DFT results

Ca4 Pd1 in I4₁/amd by DFT-r2SCAN => unscreened plasma energy of free electrons 2.88 eV, lowest plasmon 8.95 eV, plasmonic quality −ε1/ε2 at 633 nm 1.8, sunlight absorbed by an opaque piece 29 %, daylight through a 10 nm film 61 %, width of hyperbolic range 0.00 eV
Pb2SeI2 in R-3m by r²SCAN+rVV10 => mean Bader basin volume (Pb) 26.2 Å³, mean Bader basin volume (Se) 33.2 Å³, mean Bader basin volume (I) 48.1 Å³
PtP4F12 in I-43m by r²SCAN+rVV10 => cohesive energy with spin-orbit coupling 4.28 eV/atom
tongbaite (chrome carbide) by DFT-r2SCAN => states at the Fermi level 0.37 per eV per atom
Se3 Ti2 in P2₁/m by DFT-r2SCAN => mean Bader basin volume (Ti) 10.3 Å³, mean Bader basin volume (Se) 27.8 Å³
Bi2Ge2O7 in C2/m by GW (G₀W₀@r²SCAN) => theoretical band gap 3.70 eV
Ga5 Ge1 Pt3 in C2/c by DFT-r2SCAN => field gradient Vzz (Ge) -1.20 ×10²¹ V/m², field gradient's asymmetry (Ge) 0.72, quadrupole coupling size (Ge) 5.70 MHz, highest NQR line (Ge) 0.909 MHz
Ag1 Al6 Ca1 in P4/mmm by DFT-r2SCAN => nearest neighbours (Al–Al) 2.56 Å, nearest neighbours (Ag–Al) 2.62 Å, nearest neighbours (Ca–Al) 3.28 Å